Simulation summary

Formula  System  Functional  Remark  Result
adsorbed aluminum cluster of 5 atoms on clean α-Al2O3(0001)  most stable three-dimensional or standing geometry  r²SCAN+rVV10  -  r_min(Al-Al) within the cluster 2.56 Å; closest contact with a surface O atom 1.87 Å; sum of the Hirshfeld spin moments of the cluster atoms 0.3 μ_B; cluster–substrate binding energy excluding the relaxation of the detached cluster (positive = bound) 7.88 eV
Al_6/θ-TaN(0001) with 1 ML NH occupying the next N sites  lowest-energy structure lying parallel to the surface  PBEsol  a lower flat form between the capping groups may have been missed; the flat form may be barely stable, or a saddle; an idealized termination  r_min(Al-Al) within the cluster 2.57 Å; closest contact with a surface H atom 2.54 Å; total Bader charge of the cluster 0.07 e; sum of the Hirshfeld spin moments of the cluster atoms 0.0 μ_B; cluster–substrate binding energy excluding the relaxation of the detached cluster (positive = bound) 0.96 eV
Al_5 on clean Ge(100)-p(2×2) with buckled dimers  lowest-energy structure lying parallel to the surface  r²SCAN+rVV10  the flat form isn't level  r_min(Al-Al) within the cluster 2.70 Å; closest contact with a surface Ge atom 2.53 Å; total Bader charge of the cluster 4.17 e; sum of the Hirshfeld spin moments of the cluster atoms 0.0 μ_B; cluster–substrate binding energy excluding the relaxation of the detached cluster (positive = bound) 11.34 eV
Al_3 cluster on the clean TiN(100) surface  lowest-energy structure lying parallel to the surface  r²SCAN+rVV10  -  r_min(Al-Al) within the cluster 2.80 Å; closest contact with a surface N atom 1.94 Å; total Bader charge of the cluster 1.09 e; sum of the Hirshfeld spin moments of the cluster atoms 0.0 μ_B; cluster–substrate binding energy excluding the relaxation of the detached cluster (positive = bound) 6.39 eV